Calculated properties

With r2SCAN+rVV10, we obtain for As2 La4 S1 Se1 (Imma) a band centre from the Fermi level (filled shells, As 4p) of -2.57 eV, an electrons per atom (filled shells, Se 4p) of 4.5, a band centre from the Fermi level (filled shells, Se 4p) of -4.29 eV, an electrons per atom (filled shells, S 3p) of 4.6 and a band centre from the Fermi level (filled shells, S 3p) of -4.42 eV.

In experiments on Cu2S (phase not stated), the hole mass is 0.7 m_e (300 K). In experiments on Cu2S (α, orthorhombic), the hole mass is 1.8 m_e. With DFT-r2SCAN, we obtain for tetragonal copper(I) sulfide a hole mass (in the ab plane) of 1.8 m_e and a hole mass (along c) of 2.0 m_e.

Calculations on Ni2 Sn1 Ti2 (Cmmm) with DFT-r2SCAN yield a mean Bader charge (Ti) of 1.36 e, a mean Bader charge (Ni) of -1.05 e and a mean Bader charge (Sn) of -0.63 e.

Calculations on Bi1 Ca12 Pd6 (Im-3) with DFT-r2SCAN yield an electrons outside the atoms per formula unit of 0.65.

With r2SCAN+rVV10, we obtain for Ba2ZnPN (P21/m) an electrons per atom (filled shells, N 2p) of 4.7 and a band centre from the valence band top (filled shells, N 2p) of -1.30 eV.

Calculations on Ag1 Sc1 Se2 (P-3m1) with DFT-r2SCAN yield a formation energy of -1.28 eV per atom.

With DFT-r2SCAN, we obtain for Al1 Ca1 Zn11 (C2/m) a unscreened plasma energy of free electrons of 5.70 eV, a least unscreened plasma energy over polarisations of 4.86 eV, a lowest plasmon of 12.21 eV, a plasmonic quality −ε1/ε2 at 633 nm of 0.58, a sunlight absorbed by an opaque piece of 25 % and a daylight through a 10 nm film of 11 %.

With DFT-HSE06, we obtain for Ag1 Bi1 S4 Sn1 (Imma) a theoretical least direct gap of 1.36 eV, a theoretical band gap with spin-orbit coupling of 0.76 eV and a theoretical least direct gap with spin-orbit coupling of 1.35 eV.

With r2SCAN+rVV10, we obtain for C8H2I3NO4Pb (P31) a mean Bader charge (Pb) of 1.48 e, a mean Bader charge (C) of 0.44 e, a mean Bader charge (O) of -1.26 e, a mean Bader charge (N) of -1.25 e, a mean Bader charge (H) of 0.44 e and a mean Bader charge (I) of 0.14 e.

With DFT-r2SCAN, we obtain for Ni1 S5 Y7 (Cmcm) a mean Bader charge (Y) of 1.58 e, a mean Bader charge (Ni) of -2.57 e and a mean Bader charge (S) of -1.70 e.

Calculations on Co1 Hf4 N2 (Cmcm) with DFT-r2SCAN yield a sizes of spin moments (with spin-orbit coupling, Co) of 0.79 μB.

Calculations on Cs2Np3O8(SeO3)2 (P-1) with DFT-r2SCAN yield a sizes of spin moments (with spin-orbit coupling, Np) of 0.74 μB.

With DFT-r2SCAN, we obtain for the 193Ir Mössbauer spectrum of Ta4RhIr3 (Pmmm) a mean isomer shift against Ir metal of 1.01 mm/s.

With DFT-r2SCAN, we obtain for Li3AlSb2 (Ibam) a mean Bader basin volume (Li) of 4.2 Å³, a mean Bader basin volume (Al) of 10.5 Å³ and a mean Bader basin volume (Sb) of 54.4 Å³.

Calculations on At2 Cl3 Cs5 (C2/m) with r2SCAN+rVV10 yield a formation energy of -1.99 eV per atom.

Calculations on Ge1 S2 Se2 Sr2 (P21/m) with r2SCAN+rVV10 yield an electrons per atom (filled shells, Ge 4s) of 1.2, a band centre from the valence band top (filled shells, Ge 4s) of -9.99 eV, an electrons per atom (filled shells, Ge 4p) of 2.3, an electrons per atom (filled shells, Se 4p) of 4.9, a band centre from the valence band top (filled shells, Se 4p) of -1.78 eV and an electrons per atom (filled shells, S 3p) of 5.0.

Calculations on KTl2NpF8 (I-4m2) with DFT-r2SCAN yield an electron mass (in the ab plane) of 9.5 m_e.

With r2SCAN+rVV10, we obtain for Ca3 Pd1 Sb3 (C2/m) a field gradient Vzz (Pd) of 2.95 ×10²¹ V/m², a field gradient's asymmetry (Pd) of 0.41, a quadrupole coupling size (Pd) of 47.0 MHz and a highest NQR line (Pd) of 13.7 MHz.

Calculations on Bi1 Br6 Li1 Na2 (R3) with DFT-r2SCAN yield a r2SCAN gap without the coupling of 3.84 eV.

With DFT-r2SCAN, we obtain for Cu2 Mg3 Rh1 (P4/mmm) a permittivity at 633 nm (ε1) of -16 and a permittivity at 633 nm (ε2) of 11.

With r2SCAN+U, we obtain for Na2SrVO(PO4)2 (Pnma) a hole mass (along b) of 11 m_e and a hole mass (along a) of 19 m_e.

With r2SCAN+rVV10, we obtain for lanthanum(III) selenide (P-3m1) a nearest neighbours (La–Se) of 2.91 Å.

Calculations on Co4 Ir1 Rh1 (F-43m) with DFT-r2SCAN yield a mean Bader charge (Co) of 0.22 e, a mean Bader charge (Rh) of -0.24 e and a mean Bader charge (Ir) of -0.62 e.

Calculations on Cu1 O7 Ra2 Si2 (P-421m) with r2SCAN+U yield a largest spin moment within a sphere of 0.72 μB, a mean spin splitting in the top 1 eV of filled states of 0.010 eV, a mean spin splitting in the bottom 1 eV of empty states of 0.00 eV and a best other order less best altermagnet of 0.0 meV per magnetic atom.